Computed values

Formula, Symmetry, System, Functional, Remark, Result, measured
Ir2NiGe4, -, "thin (001)-oriented layer, about 11 Å thick (on the ordered crystal's own axes), with Pt for the outermost Ir", r²SCAN, -, electronic density of states near the Fermi level (within about 0.2 eV) 0.390 states/eV per atom, -
kesterite Cu2ZnSnSe4, "I-4, No. 82", "scandium incorporated on the tin sublattice (ScSn), 1 in 5", r²SCAN, -, computed largest spacing between adjacent energy levels near the Fermi level 0.318 eV; computed highest occupied to lowest unoccupied eigenvalue gap 0.000 eV, "undoped Cu2ZnSnSe4 (kesterite, I-4): band gap = 1.0 eV (approximate value)"
orthorhombic RaMg2S3, "Immm, No. 71", "(010)-oriented surface, 13.0 Å film", PBEsol, -, electron affinity χ 2.79 eV, -
monoclinic SrAg3Ga2, "C2/m, No. 12", "(100)-oriented surface, 14.8 Å film", PBEsol, -, surface energy γ 0.83 J/m2, -
CdHgZn6Te8, Cm, "neutral Te vacancy (site 2 of 8), 32-atom cell", r²SCAN, -, computed largest spacing between adjacent energy levels near the Fermi level 1.156 eV; computed highest occupied to lowest unoccupied eigenvalue gap 1.156 eV, -
RhCu5Al6, Cmmm, "(010) surface, 18.9 Å film", r2SCAN+D3(BJ)-ATM+SOC, -, surface energy γ 1.45 J/m2, -
rhombohedral Ag4Al3, "R3, No. 146", "neutral silver vacancy defect (VAg) (site 2 of 2), 28-atom cell, Ag-rich", r²SCAN, -, formation enthalpy 0.57 eV, -
tetragonal CaCo2Sn2, "I4/mmm, No. 139", "(101)-oriented surface, 11.7 Å film", WC, doubtful: it includes the strain energy of another functional's geometry, surface energy γ 1.39 J/m2, -